DFT results

[LDA] tetragonal Cu4Cl2IBr in I-4: calculated lowest direct band-gap energy E_dir = 1.159 eV
[HSE06+D3] W2SSe2Te in P3m1: calculated lowest direct band-gap energy E_dir = 1.291 eV
[HSE06] Sr4Sn3O10 in I4/mmm, +2.4% biaxial strain in the (100) plane, other dimensions held: calculated lowest direct band-gap energy E_dir = 3.435 eV
[HSE06] orthorhombic Pb2SnHf3O9 in Cmmm: calculated lowest direct band-gap energy E_dir = 3.175 eV, optical transition energy (median) = 7.022 eV
[optB88-vdW] monoclinic Sr2PbH8 in C2/m: calculated lowest direct band-gap energy E_dir = 1.620 eV
[mBJ] Zn4Cd6SeSTe8 in P1, -1% biaxial strain in the (001) plane: calculated lowest direct band-gap energy E_dir = 1.854 eV
[HSE06+D3] triclinic C4H12Br6O4Ta2 in P-1, under biaxial strain of -4.5% in the (001) plane, other dimensions fixed: calculated lowest direct band-gap energy E_dir = 3.631 eV, energy relative to the unstrained structure = 6.868 meV atom⁻¹, average of the two in-plane principal stresses (tension taken as positive) = -1.583 GPa
[r2SCAN] tetragonal Sr2Ca2AsBiO in I4mm, under biaxial strain of +3% in the (110) plane, other dimensions fixed: calculated lowest direct band-gap energy E_dir = 1.403 eV